DFT results

TaMo3Si2Ge6 (Pm) by DFT-HSE06 → DOS within ~0.4 eV of EF 0.164 states/eV per atom
SrPdAgGe2 (I-4m2), In substituting for Pd, 1 in 5 by DFT-HSE06 → DOS within ~0.4 eV of EF 0.325 states/eV per atom
Mg3Pd12Ag (No. 123) by DFT-HSE06 → DOS within ~0.4 eV of EF 0.647 states/eV per atom
Sn2Si6C7Ge (No. 160), neutral Ge_i, 48 atoms/cell by r2SCAN+SOC → DOS within ~0.4 eV of EF 0.077 states/eV per atom
La2Ru3CoGa4 (No. 115), neutral V_Ru (site 1 of 3), 30 atoms/cell by r2SCAN+rVV10 → DOS within ~0.4 eV of EF 0.671 states/eV per atom
Nb8Ni3Pt (No. 107) by HISS → DOS within ~0.4 eV of EF 0.661 states/eV per atom, ΔE_mix vs. P4/nmm Nb2Pt and P4/nmm Nb2Ni -5.331 meV per atom
Rh3PtGa2 (No. 10), neutral Ga_Pt, 24 atoms/cell by DFT-PBEsol → DOS within ~0.4 eV of EF 0.642 states/eV per atom
TiNi3Si4 (No. 26), neutral V_Ni (8-fold site), 32 atoms/cell by DFT (LDA) → DOS within ~0.4 eV of EF 0.454 states/eV per atom